r2SCAN run on C atom at the Σ3 twist boundary on the (110) plane of bcc W, solute concentration at the boundary of 1 atom/0.85 nm² (remark: only its sign was checked against measurements) finished: Rice-Wang change in work of separation per solute atom, solute at its most stable site on either fracture surface (negative if embrittling) = -0.79 eV, Δ(2γ_int), solute at its most stable site on either fracture surface = -0.15 J m⁻²
r2SCAN+rVV10 with HSE06 band edges run on gamma-indium monoselenide (#160), substitutional Bi impurity at the Se site (Bi_{Se}), Wyckoff 3a site, 3-fold coordinated by In, mean neighbour distance 2.65 Å (remark: this method missed its lab check) finished: most positive stable charge state = 0.00 e, minimum stable charge q_min = -1 e
r2SCAN run on beta-silicon nitride, vacancy–C complex (v_{N}–C_{Si}), N site surrounded by 3 Si atoms averaging 1.74 Å away, m_tot(q = -1) = 0 μB, m_tot(q = -2) = 1 μB, q = -2 not in its ground-state configuration (remark: such values missed their lab check) finished: emission bandwidth at 0 K for hole capture by a center of charge -2 = 0.56 eV
collision-limit rate theory on PW6B95-D3(BJ)//ωB97X-D3(BJ) run on gas-phase proton-transfer reaction HfH2Cl2 + H2 → HfH3Cl + HCl (remark: the same calculation in ωB97M-V missed its lab check on rates; no saddle was found, and the real rate may be far lower) finished: upper bound on log10 k_HPL at 100 °C (k in cm³/molecule/s) = -37.8, upper bound on log10 k_HPL at 200 °C (k in cm³/molecule/s) = -31.5, upper bound on log10 k_HPL at 300 °C (k in cm³/molecule/s) = -27.4, upper bound on log10 k_HPL at 400 °C (k in cm³/molecule/s) = -24.6
r2SCAN+rVV10 run on unsupported 8-cation-layer (011) slab cleaved from ferroelectric o-ZrO2 (Pca21), spontaneous polarization along c, 1 O²⁻ per 38 Å² cell added at the face P points toward and removed at the face P points away from (remark: not checked against measurements; the bare film is only metastable; it may have no barrier to the lower form; only metastable) finished: ionization energy shift with respect to the bare film (referenced to the bulk band edge, average of both faces) = 0.32 eV
r2SCAN run on gallium nitride, Sn–Mn complex (Sn_{Ga}–Mn_{Ga}), minimum-energy configuration at every charge state (remark: the pair may not be bound; not checked against measurements) finished: relaxation volume in charge state +2 with the Fermi level at the valence band maximum = 7.8 Å3, relaxation volume in charge state +2 with the Fermi level at the conduction band minimum = 19.2 Å3, gradient of formation energy against tensile biaxial strain, (001) plane, charge +2, p-type limit (E_F at VBM) = -229 meV/%, lowest slope of formation energy vs. tensile strain among defect orientations, uniaxial stress along [100], charge +2, Fermi level at the valence band maximum = -105 meV/%, max ∂E_form/∂ε for [100] uniaxial stress, tension positive, maximum taken over orientations, charge state q = +2, ε_F = VBM = -54 meV/%
r2SCAN+rVV10 run on Ru(0001) with no preadsorbed species, loss peak (mostly the C-H stretch of CH3 bonded to N; the lower in wavenumber of 2 such) in the infrared difference spectrum (after less before, reacting groups only, field normal to the surface, 20 cm-1 line width) of the step SiMe3* → SiMe2* + Me* (earlier: SiMe3(NMe2) dissociates at its bond to NMe2), computational cell 1.0 nm² in area (remark: not checked against measurements; the product may have lower forms) finished: IR band strength lost per cell, taken as that of one line with the same peak amplitude = 5.2 km/mol
RPBE on rescaled r2SCAN geometries run on silver (#225), C at an interstitial site (C_{i}), p(CH4) = p(H2) = 1 bar, assuming no compound formation (remark: the same calculation in r2SCAN missed its lab check on heats of solution) finished: log10 of the carbon solubility (atoms per host atom) at 100 °C = -62.8, log10 of the carbon solubility (atoms per host atom) at 400 °C = -32.3, log10 of the carbon solubility (atoms per host atom) at 800 °C = -18.0
PBEsol run on a single Ta adatom at an A step (with a square microfacet) of Ti(0001) (remark: the same calculation in r2SCAN+rVV10 missed its lab check on barriers; the adatom is metastable, as it's lower once it enters or rearranges the surface; it may sink or react before it hops; a lower route may have been missed; the program warned about an electronic state) finished: energy barrier for an adatom at the upper step edge to hop down to the lower terrace = 1.869 eV
r2SCAN ΔSCF on r2SCAN+rVV10 geometries run on bare C54-TiSi2(001), surface Si atom (bonded to 2 Si and 4 Ti, and to Ru of the adsorbate; level with the adsorbate-free surface's top heavy atom) beside intact adsorbed RuCp2, coverage 0.64 per nm² (remark: its lab check passed, but had no case like this; the thin slab distorts; the surface is metastable, as it has a lower form; partly dissociated, with a bond stretched by over 18%; a bond of the surface opens) finished: Si 2p3/2 core-level binding energy relative to E_F (calibrated against one experimental peak) = 99.01 eV, ΔBE(Si 2p3/2) vs. the substrate peak = 0.03 eV, initial-state term of ΔE_B(Si 2p3/2) relative to the substrate line = 0.00 eV, relaxation contribution to the Si 2p3/2 chemical shift with respect to the substrate peak = 0.03 eV
r2SCAN run on amorphous In-Ga oxide (In:Ga = 3:1), O atom (bonded to 2 In and 2 Ga; 3.43 Å from the defect) at an O vacancy with one H 3.2 Å away (charge -1; as H on metal; the missing O was bonded to 4 In; the metals nearest to the vacant site are In at 1.8 Å, In at 1.8 Å, In at 2.4 Å, In at 3.8 Å and In at 3.8 Å) (remark: such values missed their lab check; a learned potential made the glass; metals trap two of the electrons, and in HSE06 such forms are almost never as stable as charge +1) finished: ¹⁷O quadrupole coupling constant (C_Q) = -2.58 MHz, η_Q = 0.19
RPBE//r2SCAN+rVV10 run on amorphous Si2N2O with 1.7 NH2, 3.4 OH and 3.4 NH per nm², etch step (*NH)(*O)SiF2 + HF(g) → (*NH)SiF3 + *OH (HF breaking the Si-O back bond; once the site has reacted with 1 HF), at the Si that starts bonded to F at 1.58, F at 1.60, O at 1.62 and N at 1.68 Å, whose 1.62 Å bond breaks, 1.18 nm² cell (remark: not checked against measurements; one patch of a glass that a learned potential made; one site of one small amorphous model; the surface is metastable, as it has a lower form) finished: adsorption energy E_ads before reaction (negative = exothermic) = -0.67 eV, reaction energy from separated reactants to product at the most favorable site found = -0.83 eV